Compound, Symmetry, Case, Theory, Result
rhombohedral bismuth(III) sulfate, R-3, conduction-band electrons, HSE06 with spin–orbit coupling, Seebeck coefficient at 300 K (doping 1e+18 per cm³) -656 μV/K; Seebeck coefficient at 300 K (doping 1e+19 per cm³) -458 μV/K; Seebeck coefficient at 300 K (doping 1e+20 per cm³) -260 μV/K; Seebeck coefficient at 300 K (doping 1e+21 per cm³) -64 μV/K
tetragonal FeScTeO6, P42nm, -, r²SCAN+U, rms displacement along one axis at 0 K (Fe) 0.039 Å; rms displacement along one axis at 0 K (Sc) 0.040 Å; rms displacement along one axis at 0 K (Te) 0.027 Å; rms displacement along one axis at 0 K (O) 0.054 Å
orthorhombic InGaAlSb3, Imm2, -, r²SCAN+rVV10 and r²SCAN, largest shear thickness coupling k2 0.4 %; largest clamped film e31f 0.14 C/m²; largest harvesting figure 0.1 GPa
tetragonal CaMnGe, P4/nmm, absolute temperature 600 K, r2SCAN, median free path (heat carriers) 11 nm; median speed (heat carriers) 2.5 km/s; median lifetime (heat carriers) 4.7 ps